Q: What does DFT-r2SCAN give for Y on Hf's site next to a vacancy of O in monoclinic HfO2 (P21/c) (in its lowest form at each charge) (remark: not checked against measurements)?
A: The relaxation volume (charge +1, Fermi level at the valence band top) is 5.0 Å³, the relaxation volume (charge +1, Fermi level at the conduction band bottom) is 5.9 Å³, the slope of the formation energy with tensile biaxial strain in the (001) plane (charge +1, Fermi level at the valence band top) is -66 meV/% and the slope of the formation energy with tensile strain under uniaxial stress along [100] (charge +1, Fermi level at the valence band top) is -6 meV/%.

Task: estimate the DD-r2SCAN result for Y on Zr's site next to Y on Zr's site in ZrSiO4 (I41/amd) (in its lowest form at each charge) (remark: the spin is unsure; not checked against measurements).
Answer: relaxation volume (charge 0) 17.9 Å³

Q: What does DD-r2SCAN give for a Pt-on-Al substitution in α-aluminum oxide (lowest formation energy configuration for each q) (remark: not checked against measurements)?
A: The relaxation volume (charge -1, Fermi level at the valence band top) is 12.4 Å³ and the relaxation volume (charge -1, Fermi level at the conduction band bottom) is 4.4 Å³.

Q: What does DFT-r2SCAN give for a Ni interstitial in alpha-calcium fluoride (most stable configuration on the diffusion path) (remark: not checked against measurements)?
A: The relaxation volume (charge 0) is 22.8 Å³.

Task: estimate the DFT-HSE06 result for interstitial Pt in C (Fd-3m) (in the lowest form on its migration path) (remark: a rival form or path lies close; the same calculation in r2SCAN missed its lab check).
Answer: relaxation volume (charge 0) 24.0 Å³

Task: estimate the DFT-HSE06 result for the complex formed by a Ga-on-Y substitution and an Y vacancy defect in cubic yttria (Ia-3, #206) (most stable configuration on the diffusion path) (remark: a rival form or path lies close; not checked against measurements).
Answer: relaxation volume (charge -3, Fermi level at the valence band top) 7.9 Å³ and relaxation volume (charge -3, Fermi level at the conduction band bottom) -6.0 Å³

Q: What does DFT-PBEsol give for the complex formed by a Ge-on-Si substitution and a Si vacancy defect in β-silicon carbide (most stable configuration on the diffusion path) (remark: a rival form or path lies close; not checked against measurements)?
A: The relaxation volume (charge -1, Fermi level at the valence band top) is 5.0 Å³ and the relaxation volume (charge -1, Fermi level at the conduction band bottom) is 5.6 Å³.

Task: estimate the DFT-r2SCAN result for the complex formed by a La-on-Zr substitution and a W-on-Hf substitution in ordered Hf0.5Zr0.5O2 (Pc, #7) (ordered phase of the alloy, minimum-energy defect configuration at each q) (remark: not checked against measurements).
Answer: relaxation volume (charge -1, Fermi level at the valence band top) 11.6 Å³ and relaxation volume (charge -1, Fermi level at the conduction band bottom) 9.6 Å³